{"compound": "amorphous InGaZnO4 with 6.9 OH per nm²", "system": "F atom (bonded to B, and to Ga of the surface) of intact adsorbed BF3, coverage 0.86 per nm²", "method": "PBEsol ΔSCF on r²SCAN+rVV10 geometries", "remark": "not checked against measurements; one small patch, and a learned potential made the glass; the surface is metastable, as it has a lower form; partly dissociated, with a bond stretched by over 18%; a bond of the surface opens", "ΔEB(F 1s) relative to B-bonded F in BF₃ gas [eV]": -3.88}